Calculated properties

optB88-vdW//rev-vdW-DF2 predicts that the reaction HCOOH* → HCO* + OH* on Ir(211) precovered with 1.6 (EtCp) per nm² (1.82 nm² cell) (remark: the same calculation in rev-vdW-DF2 missed its lab check on clean surfaces' barriers) has an activation energy from the adsorbed reactant of 0.55 eV and an Ea of the reverse step, with the products adsorbed apart as the reference of 1.39 eV. optB88-vdW//rev-vdW-DF2 gives the reaction Mo(N(CH3)2)4* → Mo(N(CH3)2)3* + N(CH3)2* on Mo(321) precovered with 5.4 CH3 per nm² (periodic surface cell of 1.67 square nanometres) (remark: the same calculation in rev-vdW-DF2 missed its lab check on clean surfaces' barriers; the layer rearranges into a higher form than its reference, and a lower one may exist; the search may have missed a lower arrangement of the layer) an activation energy from the adsorbed reactant of 0.10 eV and an Ea,app (from the gas-phase reactant) of -2.13 eV. optB88-vdW//rev-vdW-DF2 predicts that (CH3)2NNH2* → CH3N(CH2)NH2* + H* on Ru(0001) already carrying 4.9 × 10¹⁴ C2H5/cm² (periodic surface cell of 1.02 square nanometres) (remark: the same calculation in rev-vdW-DF2 missed its lab check on clean surfaces' barriers; the layer has a lower arrangement that the search missed; the search may have missed a lower arrangement of the layer) has an activation energy from the adsorbed reactant of 0.86 eV and a transition-state energy relative to that on the clean surface, both referenced to the gas phase of 1.00 eV. r2SCAN+rVV10//rev-vdW-DF2 gives the reaction CuH* → Cu* + H* on Al/Cu-terminated η2-CuAl(001) (axes b < c < a) (remark: the same calculation in rev-vdW-DF2 missed its lab check) an activation energy from the adsorbed reactant of 1.18 eV. r2SCAN+rVV10//rev-vdW-DF2 predicts that the surface dissociation step CoH(PF3)2* + * → Co(PF3)2* + H* on Co/Si-terminated CoSi2(110) (remark: the same calculation in rev-vdW-DF2 missed its lab check) has an activation energy from the adsorbed reactant of 0.42 eV. RPBE//rev-vdW-DF2 predicts that the reaction Rh(MeCp)(chd)* → Rh(cyclo[C(CH2)CHCHCHCH])(chd)* + H* on Rh(211) precovered with 7.3 CO per nm² (1.78 nm² cell, chd: 1,3-cyclohexadiene) (remark: the barrier may be too high, as the path starts above the reactants' lowest state; the reactant is unbound in this method, so this means little) has an activation energy from the adsorbed reactant of 0.66 eV. r2SCAN+rVV10//rev-vdW-DF2 predicts that the reaction Al(Me-amd)(CH3)* → Al(Me-amd)* + CH3* on Al/Ru-terminated RuAl(110) (Me-amd: N,N'-dimethylacetamidinate) (remark: the same calculation in rev-vdW-DF2 missed its lab check; the slab's lower magnetic state isn't used) has an activation energy from the adsorbed reactant of 0.09 eV. optB88-vdW//rev-vdW-DF2 predicts that splitting of chemisorbed AlH2Cl into adsorbed AlH2 and a chlorine adatom on Al-terminated NiAl(100) (remark: the same calculation in rev-vdW-DF2 missed its lab check; an earlier saddle may be higher) has an activation energy from the adsorbed reactant of 0.20 eV and an Ea,app (from the gas-phase reactant) of -2.44 eV.